RPBE//r2SCAN+rVV10 run on α-cristobalite SiO2(101) terminated by 4.9 non-geminal single silanol groups per nm², reaction O-SiHMe(OEt)* + O3 → O-SiH(OEt)(OOOMe)* (oxidant's insertion; following O-H* + SiHMe(OEt)2 → O-SiHMe(OEt)* + EtOH; the grafted Si is bonded to one O of the surface), 1.63 nm² simulation cell (remark: not checked against measurements; a lower path may exist; one determinant describes ozone poorly) finished: activation energy from the adsorbed state = 0.82 eV, ETS − E(separated reactants) = 1.04 eV, reverse activation energy = 3.07 eV, overall activation energy, largest rise from any state to a later one = 1.04 eV